## clean W(110) vs. amorphous SiO2 with 4.1 OH/nm², initial uptake of methoxo(methyl)bis(methylcyclopentadienyl)hafnium after the inhibitor aniline (100 Pa; a layer with a one-molecule gap in each cell wherever it stays), precursor at 10 Pa
transition-state theory on r²SCAN+rVV10 (no better than guessing on published processes) results
remark: this method missed its lab check on sticking probabilities; first steps on ideal surfaces, not a film's selectivity; one patch of a glass that a learned potential made; the reference surface relaxed to a lower form; the slab has a lower form; this approach missed its lab check on selectivity; uptake on W(110) is rough
log10 of the uptake selectivity for W(110) over SiO2 (ratio of rates) at 150 °C: 0.1